DFT results

At the r2SCAN with half a core hole level, an O atom (neighbours In at 2.09 Å (which has 4 O), In at 2.16 Å (6 O), In at 2.17 Å (6 O), In at 2.39 Å (6 O)) in InGaZnO4 quenched into the amorphous state at 3 K ps⁻¹ (defect-free, melt-quenched sample 3, broadened by 1 eV, energy scale aligned to the experimental peak of ZnO) (remark: such values missed their lab check; a learned potential made the glass) shows an oxygen K-edge XAS onset (0.25 Mb cross-section threshold) of 531.44 eV, a centroid energy of the O K-edge absorption spectrum between 528 and 548 eV of 538.52 eV, an O K-edge XAS peak position (1st of 3 peaks) of 534.1 eV, an O K-edge XAS peak position (peak 2 of 3) of 538.8 eV and a position of the 3rd of 3 oxygen K-edge X-ray absorption peaks of 544.6 eV.